{"formula": "amorphous InGaZnO4 with a low mass density of 5.24 g cm⁻³", "case": "O atom (bonded to 1 In, 1 Ga and 1 Zn at 1.88 to 2.05 Å), defect-free quenched configuration #8", "xc": "r²SCAN with semicore states", "remark": "such values missed their lab check; a learned potential made the glass", "quadrupole coupling C_Q of ¹⁷O [MHz]": 4.95}